Compound, Space group, System, Theory, Remark, ΔE_f [eV]
Ga4PAs3, P-4m2, "neutral Ga-on-As antisite (site 2 of 2), 32-atom cell, from the pure elements", r2SCAN+D4, doubtful: it includes the strain energy of another functional's geometry, 2.2
orthorhombic Pd3Cu3Sn2, "Pmm2, orthorhombic", "neutral vacancy on the palladium sublattice (site 2 of 2), 32-atom cell, μ_i = μ_i(pure element)", PET-MAD-S 1.6 (machine-learned potential), -, 1.0